Sc$_{2}$AgZn$_{3}$ [Pmm2]; r2SCAN; states at the Fermi level per eV per atom of its element (Sc 3d) 1.12; states at the Fermi level per eV per atom of its element (Ag 4d) 0.055; states at the Fermi level per eV per atom of its element (Zn 3d) 0.012
Th$_{2}$RuIr$_{3}$Si$_{4}$ [P$\bar{4}$m2]; r2SCAN; states at the Fermi level per eV per atom of its element (Th 6d) 0.59; states at the Fermi level per eV per atom of its element (Th 5f) 0.18; states at the Fermi level per eV per atom of its element (Ru 4d) 0.40; states at the Fermi level per eV per atom of its element (Ir 5d) 0.29; states at the Fermi level per eV per atom of its element (Si 3p) 0.24
Ca$_{2}$PdGa$_{7}$ [P$\bar{4}$m2]; r2SCAN; states at the Fermi level per eV per atom of its element (Ca 3d) 0.23; states at the Fermi level per eV per atom of its element (Pd 4d) 0.23; states at the Fermi level per eV per atom of its element (Ga 4s) 0.050; states at the Fermi level per eV per atom of its element (Ga 4p) 0.25
Rh$_{2}$SnSb [Pmc2$_{1}$]; r2SCAN; states at the Fermi level per eV per atom of its element (Rh 4d) 0.18; states at the Fermi level per eV per atom of its element (Sn 5s) 0.023; states at the Fermi level per eV per atom of its element (Sn 5p) 0.11; states at the Fermi level per eV per atom of its element (Sb 5s) 0.023; states at the Fermi level per eV per atom of its element (Sb 5p) 0.14
Ca$_{2}$NiAs$_{2}$ [C2/m]; r2SCAN; states at the Fermi level per eV per atom of its element (Ca 3d) 0.19; states at the Fermi level per eV per atom of its element (Ni 3d) 0.87; states at the Fermi level per eV per atom of its element (As 4s) 0.010; states at the Fermi level per eV per atom of its element (As 4p) 0.40
HoBi [Fm-3m]; r2SCAN+rVV10; states at the Fermi level per eV per atom of its element (Ho 5d) 0.14; states at the Fermi level per eV per atom of its element (Bi 6s) 0.001; states at the Fermi level per eV per atom of its element (Bi 6p) 0.082
LaAgSi [P6$_{3}$mc]; r2SCAN; states at the Fermi level per eV per atom of its element (La 5d) 0.28; states at the Fermi level per eV per atom of its element (La 4f) 0.019; states at the Fermi level per eV per atom of its element (Ag 4d) 0.031; states at the Fermi level per eV per atom of its element (Si 3p) 0.070
Mg4NiBi [Immm]; r2SCAN; states at the Fermi level per eV per atom of its element (Ni 3d) 0.41; states at the Fermi level per eV per atom of its element (Bi 6s) 0.037; states at the Fermi level per eV per atom of its element (Bi 6p) 0.23